First-principles data

We ran HSE06 on a substitutional Al impurity at the Dy site (Al(Dy)) in bixbyite dysprosium oxide (lattice site of multiplicity 8 and Wyckoff letter a, bonded to 6 O, bond lengths averaging 2.28 Å) (remark: a charge may not be stable; the carriers may be the host's own; a further charge may be stable) and found that its maximum stable charge state, q_max is 3 e.

When SiF2CH3 adsorbed on Si-terminated ZrSi2(021) (axes c < a < b) is calculated with rev-vdW-DF2 (remark: this method missed its lab check), the formation energy with CH4(g), SiH4(g), HF(g) and H2(g) as reference species is -3.35 eV.

We ran r2SCAN with semicore states on an In atom (bonded to 5 O at 2.04 to 2.54 Å) in amorphous In-Ga-Zn oxide (In:Ga:Zn = 4:1:1) (defect-free, quenched sample 7) (remark: such values missed their lab check, which had only other elements; a learned potential made the glass) and found that its quadrupole coupling constant C_Q of ¹¹⁵In is 173 MHz.

When a La–H defect pair (La(Hf)–H(i)) in HfSiO4 (hafnium silicate) (I41/amd) (charge 0, C1 symmetry, local vibrational mode: the highest of 4, mainly a stretch of O-H) is calculated with RPBE at r2SCAN's lattice (remark: rough, as the stretch pulls hard on its neighbours), the harmonic vibrational frequency (96-site supercell, single k-point) is 2919 cm⁻¹.

When an O atom (bonded to 2 In and 2 Zn; 2.78 Å from the defect) at an O vacancy (charge +2; the missing O was bonded to 2 In and 2 Zn; nearest metals In at 2.4 Å, Zn at 2.5 Å, Zn at 2.7 Å, In at 2.8 Å and Zn at 2.9 Å) in a-InZnO (In:Zn = 1:2) is calculated with LAK on r2SCAN geometries (remark: such values missed their lab check; a learned potential made the glass; includes a lasting rearrangement of the glass), the ¹⁷O quadrupole coupling constant (C_Q) is 2.50 MHz.

We ran HSE06-D3(BJ)//r2SCAN+rVV10 with a ωB97M-V cluster correction on the etch step (*O)3SiF + HF(g) + NH3(g) → (*O)2SiF2 + *OH + NH3(g) (HF breaking the Si-O back bond, with NH3 as the proton's relay) on amorphous SiO2 with an areal fluorine density of 4.1 atoms/nm² (site: Si, initial bonds: F 1.56 Å, O 1.61 Å, O 1.62 Å, O 1.64 Å, bond broken: 1.64 Å, cell area: 1.45 nm²) (remark: not checked against measurements; one patch of a glass that a learned potential made; one site of one small amorphous model; the surface is metastable, as it has a lower form) and found that its combined adsorption energy E_ads of both molecules in the pre-reaction complex (negative if favourable) is -1.17 eV, its E_rxn (non-interacting products minus non-interacting reactants) is -1.19 eV, its ΔE_rxn from isolated reactants to adsorbed products (before desorption) is -1.95 eV and its desorption energy of the gas-phase product is 0.76 eV.

When Pca2₁ Hf0.5Zr0.5O2 with 6.25% Sn on the cation sites (Hf15Zr15Sn2O64 SQS (one configuration), (001) film strained biaxially by +2%, collective polarization reversal, o-t-o path) is calculated with PBEsol (remark: not checked against measurements; the tetragonal structure is no minimum here, so the path may pass by others), the reaction energy of polarization switching, E_final − E_initial, without dopant rearrangement is 1.7 meV per formula unit and the half the switched polarization along c is 43.7 μC cm⁻².

When the O atom (of those within 4 Å) whose 1s level changes most at an O vacancy (charge 0) in a-InGaO (In:Ga = 3:1) is calculated with r2SCAN with a full core hole (remark: such values missed their lab check; a learned potential made the glass; some sites may ionize in a larger cell; some sites aren't minima in HSE06; some sites include a lasting rearrangement of the glass), the average O K-edge XAS onset for the 3 atoms with 3 In and 1 Ga nearest neighbors (σ_abs = 0.25 Mb, 1 eV broadening, calibrated against the measured peak of ZnO) is 531.69 eV, the ⟨E_onset⟩ of the O K edge (mean of 5 sites coordinated to 4 In, σ_abs = 0.25 Mb, broadening 1 eV, aligned to exp. ZnO peak) is 531.18 eV, the average O K-edge XAS onset for the 3 atoms with 1 In and 2 Ga nearest neighbors (σ_abs = 0.25 Mb, 1 eV broadening, calibrated against the measured peak of ZnO) is 531.83 eV, the center of gravity of the O K-edge absorption from 528 to 548 eV (mean of 28 sites, 1 eV broadening, energy scale calibrated to the measured ZnO peak) is 538.32 eV and the O K-edge absorption centroid (528–548 eV, 1 eV broadening, calibrated to the measured ZnO peak, minimum over 28 sites) is 537.62 eV.

When an In atom (neighbours O at 2.05, 2.16, 2.16, 2.19 and 2.25 Å; nearest metal In at 3.02 Å; 2.42 Å from the defect) at an O vacancy (charge +2; the missing O was bonded to 2 In and 2 Zn; nearest metals Zn at 2.0 Å, In at 2.2 Å, Zn at 2.3 Å, In at 2.4 Å and In at 3.6 Å) in a-InZnO (In:Zn = 2:1) is calculated with LAK ΔSCF on r2SCAN geometries (remark: not checked against measurements; a learned potential made the glass; includes a lasting rearrangement of the glass; without the cell's charged background, about 0.2 eV higher per unit of positive charge), the In 3d core-level binding energy shift relative to the In average in the defect-free film is 0.47 eV.

We ran r2SCAN+rVV10 on the reaction Sn(NH3)2* + 4 F* → Sn vacancy + SnF4(NH3)2(g) at a top Sn atom (originally bonded to 6 F) on SnF4(001) (1.65 nm² slab cell) (remark: not checked against measurements) and found that its desorption energy of the volatile etch product is 4.50 eV.

When subsurface interstitial B under the stepped Ru(10-15) surface (1.0 B atoms/nm², most stable site 2.15 to 4.3 Å deep) is calculated with BEEF-vdW on rescaled rev-vdW-DF2 geometries (remark: the same calculation in rev-vdW-DF2 missed its lab check on pure metals), the formation energy of absorbed B from gas-phase BH3 with 3/2 H2(g) as by-product (negative means exothermic) is -0.06 eV and the ΔE vs. B(ads) is 1.53 eV.

When a P–O defect pair (P(Ge)–O(i)) in zinc-blende Si0.5Ge0.5 (F-43m) (an ordered alloy, charge 0, spin 1/2, about Cs symmetry, nucleus: Si with 4 Ge at 2.40 to 2.41 Å, 5.99 Å from the atom with the most spin, mean of 2 alike) is calculated with r2SCAN on HSE06 geometries (remark: this charge is never the stable one; probably depends on the cell's size; sensitive to the k-mesh), the site spin magnetisation (Voronoi-cell integration) is 0.015 electrons.